Simulation summary

With r2SCAN, we obtain for Ba4Hf3TaO12 [Im-3m, #229] a root-mean-square Fermi velocity of 4.16 10⁵ m/s, a plasma frequency along a of 2.55 eV, a plasma frequency along b of 2.55 eV and a plasma frequency along c of 2.55 eV. With r2SCAN, we obtain for ε-Cu3Sn [Pmmn, #59] a root-mean-square Fermi velocity of 10.87 10⁵ m/s, a plasma frequency along a of 7.70 eV, a plasma frequency along b of 7.40 eV and a plasma frequency along c of 7.19 eV. Calculations on TiTa3C4 [Pm-3m, #221] with r2SCAN yield a root-mean-square Fermi velocity of 8.68 10⁵ m/s, a plasma frequency along a of 7.21 eV, a plasma frequency along b of 7.21 eV and a plasma frequency along c of 7.21 eV. With r2SCAN, we obtain for Sc3Zr5N [P3m1, #156] a root-mean-square Fermi velocity of 2.07 10⁵ m/s, a plasma frequency along a of 1.72 eV, a plasma frequency along b of 1.72 eV and a plasma frequency along c of 2.63 eV.